{"formula": "Cd1 Cl5 Cs1 Zn1", "sg": "C2/c", "xc": "r2SCAN+rVV10", "n(Cs 5p) per atom summed over filled states": 6.0, "barycentre of the filled part of the Cs 5p band referenced to the valence band edge Ev [eV]": -5.54, "n(Cd 4d) per atom summed over filled states": 10, "barycentre of the filled part of the Cd 4d band referenced to the valence band edge Ev [eV]": -6.48, "n(Zn 3d) per atom summed over filled states": 10, "barycentre of the filled part of the Zn 3d band referenced to the valence band edge Ev [eV]": -4.72}
{"formula": "Ca1 Ga1 Pd1 Zn2", "sg": "Imm2", "xc": "DFT (r2SCAN)", "ΔHf [eV/atom]": -0.48}
{"formula": "In3Ga8Sn3", "sg": "Immm", "xc": "DFT (r2SCAN)", "L* value": 93, "CIELAB red-green coordinate a*": 0.00, "CIELAB b*": 0.00, "C*ab": 0.00}
{"formula": "Ag1 Cl4 Hg1", "sg": "P2_1/c", "xc": "hybrid DFT (HSE06)", "computed minimum direct band gap [eV]": 1.49, "computed Eg^SOC [eV]": 1.30}
{"formula": "Sc4MgGa5", "sg": "P4/mmm", "xc": "DFT (r2SCAN)", "ε″ (interband, 3 eV)": 16, "ε″ (interband, 5 eV)": 8.0}
{"formula": "Br12 Cd1 Pb5", "sg": "C2/m", "xc": "r2SCAN+rVV10", "average volume of lead atoms by Bader partitioning [Å^3]": 25.3, "average volume of cadmium atoms by Bader partitioning [Å^3]": 17.3, "average volume of bromine atoms by Bader partitioning [Å^3]": 38.5}
{"formula": "Cu1 Ni4 Y1", "sg": "Cmmm", "xc": "DFT (r2SCAN)", "shortest Ni–Ni bond length [Å]": 2.40, "nearest-neighbour Ni–Cu distance [Å]": 2.44, "nearest-neighbour Y–Ni distance [Å]": 2.77}
{"formula": "Tl3 Y5", "sg": "P6_3/mcm", "xc": "DFT (r2SCAN)", "average volume of yttrium atoms by Bader partitioning [Å^3]": 21.1, "average volume of thallium atoms by Bader partitioning [Å^3]": 43.0}
{"formula": "CaMnF6", "sg": "C2/m", "xc": "hybrid DFT (HSE06)", "computed VBM–CBM gap [eV]": 5.58}
{"formula": "Al5 Ir4 Pd1", "sg": "P4/mmm", "xc": "DFT (r2SCAN)", "ε″ (interband, 3 eV)": 8.7, "ε″ (interband, 5 eV)": 7.9}
{"formula": "Mg1 Si1 Zn1", "sg": "F-43m", "xc": "DFT (r2SCAN)", "ε″ (interband, 0.5 eV)": 1.4, "ε″ (interband, 0.75 eV)": 1.3, "ε″ (interband, 1 eV)": 0.12, "ε″ (interband, 1.25 eV)": 0.04, "ε″ (interband, 1.5 eV)": 0.02, "ε″ (interband, 2 eV)": 22}
{"formula": "Ba3Au3In8", "sg": "Immm", "xc": "DFT (r2SCAN)", "ε″ (interband, 3 eV)": 11, "ε″ (interband, 5 eV)": 4.3}
{"formula": "Na1 P1 Se4 Tl2", "sg": "I-42m", "xc": "hybrid DFT (HSE06)", "computed VBM–CBM gap [eV]": 1.51}
{"formula": "ScGa2AlS6", "sg": "C2/c", "xc": "DFT (r2SCAN)", "C11 [GPa]": 131, "C12 [GPa]": 44.7, "C13 [GPa]": 51.5, "C22 [GPa]": 130, "C23 [GPa]": 57.3, "C33 [GPa]": 145}
{"formula": "Ca4 S8 Y3", "sg": "C2/m", "xc": "DFT (r2SCAN)", "rigidity modulus [GPa]": 45.2, "elastic modulus [GPa]": 111, "Poisson's ratio ν": 0.23, "mass density [g cm⁻³]": 3.24, "bulk modulus (K) [GPa]": 67.6, "universal anisotropy": 0.50}
{"formula": "Ba1 Ga1 In1 Rh2", "sg": "P4/nmm", "xc": "DFT (r2SCAN)", "incompressibility [GPa]": 87}
{"formula": "In1 Zn1 Zr1", "sg": "Cmmm", "xc": "DFT (r2SCAN)", "wavelength of the reflectance dip [nm]": 610, "reflectivity at the dip wavelength [%]": 44}
{"formula": "TlSrZnBr5", "sg": "C2/c", "xc": "r2SCAN+rVV10", "average volume of thallium atoms by Bader partitioning [Å^3]": 34.6, "average volume of strontium atoms by Bader partitioning [Å^3]": 19.5, "average volume of zinc atoms by Bader partitioning [Å^3]": 13.9, "average volume of bromine atoms by Bader partitioning [Å^3]": 41.9}
{"formula": "As1 Pt5 Y1", "sg": "P4/mmm", "xc": "DFT (r2SCAN)", "ΔHf [eV/atom]": -0.78}
{"formula": "RbKAgF4", "sg": "Cmcm", "xc": "hybrid DFT (HSE06)", "computed minimum direct band gap [eV]": 1.09}
{"formula": "Bi1 Ga1 Mg2", "sg": "P4/mmm", "xc": "DFT (r2SCAN)", "Ga 4s contribution to N(EF) in states per eV per Ga atom": 0.051, "Ga 4p contribution to N(EF) in states per eV per Ga atom": 0.47, "Bi 6s contribution to N(EF) in states per eV per Bi atom": 0.046, "Bi 6p contribution to N(EF) in states per eV per Bi atom": 0.19}
{"formula": "RbIn(CO3)2", "sg": "R-3", "xc": "DFT (r2SCAN)", "electron effective mass mn* (density of states) [m0]": 1.4, "300 K effective density of conduction-band states NC [cm^-3]": 4.3e+19, "CB1–CB2 separation [eV]": 1.35, "mh* [m0]": 6.1, "hole DOS effective mass [m0]": 15, "Nv at 300 K [cm^-3]": 1.4e+21}
{"formula": "Ca1 La1 Li1 S3", "sg": "Pnma", "xc": "DFT (r2SCAN)", "conduction-band effective mass [m0]": 0.95}
{"formula": "I3 Ni1 Rb1", "sg": "P6_3/mmc", "xc": "r2SCAN+U+rVV10", "separation of the two highest valence bands in the VBM spin channel [eV]": 0.06}